HSE06+D3(BJ) run on HfZr2S6 (R-3), Sn substituting for Hf, 1 in 4 finished: theoretical maximum gap around the Fermi energy = 1.454 eV, theoretical gap between the highest occupied and lowest unoccupied levels = 1.454 eV
r2SCAN+D3(BJ) run on Bi2STeCl2 (Cm) finished: theoretical bandgap energy = 1.27 eV